Compound	Space group	Method	Formation energy [eV/atom]	measured
TiSc2N3	I4/mmm, #139	DFT (r2SCAN)	-2.08	-
Mg29Ga2Te32	P-42m	r2SCAN+rVV10	-0.95	-
ilmenite sodium niobate	-	hybrid DFT (HSE06)	-2.60	NaNbO3 (Pbcm): formation enthalpy -1315.9 kJ/mol, or -2.7277 eV/atom (298 K)
W2La3Li3O12	Ia-3d, #230	hybrid DFT (HSE06)	-2.83	-
Rh6KB3	P-62m, #189	DFT (r2SCAN)	-0.02	-
KC7Bi3	P6/m	r2SCAN+rVV10	-0.04	-
Hf5CuAu3	I4mm	DFT (r2SCAN)	-0.38	-
Zn3LiS3Cl	Pmn21, #31	r2SCAN+rVV10	-1.22	-
Fe2MnSi	Fm-3m	DFT (r2SCAN)	-0.18	-
Zr8C5O4	Immm	DFT (r2SCAN)	-1.95	-
Ga2BeSiN4	Pc, #7	DFT (r2SCAN)	-1.00	-
ScGe2 (scandium digermanide)	Cmcm, #63	DFT (r2SCAN)	-0.58	-